Calculated properties

DFT (PBE) run on PZT 50/50 (I4mm) finished: harmonic average of the effective mass of holes over crystal directions = 0.522 mₑ
DFT (PBEsol) run on orthorhombic La-123 finished: cell volume per atom = 13.5 A^3/atom